Formula & System & Theory & Remark & Magnitude of the strongest ⁷¹Ga NMR quadrupolar coupling C_Q among 24 such Ga sites [MHz] & 1σ site-to-site scatter of the unsigned ⁷¹Ga quadrupole coupling C_Q (e²qQ/h) for 24 sites where the atom in question is Ga [MHz] & ⁷¹Ga mean absolute C_Q over 15 sites bonded to 3 O and 1 H [MHz] & ⁷¹Ga mean absolute C_Q over 8 sites bonded to 4 O and 1 H [MHz] \\
\hline
amorphous GaZnO_x (Ga/Zn = 2/1) & nearest metal to an H on metal at interstitial H (charge -1) & DFT (r2SCAN) & such values missed their lab check; a learned potential made the glass; some sites include a lasting rearrangement of the glass; most sites probably have a lower form & 36.1 & 8.4 & 20.8 & 22.3 \\